{"compound": "AuScO₂", "space_group": "R3̄m", "method": "r2SCAN meta-GGA", "formation energy from the elements [eV/atom]": -2.44}
{"compound": "Mn₂CuAl₅", "space_group": "Amm2", "method": "HSE06 hybrid DFT", "remark": "doubtful: it includes the strain energy of another functional's geometry", "formation energy from the elements [eV/atom]": -0.03}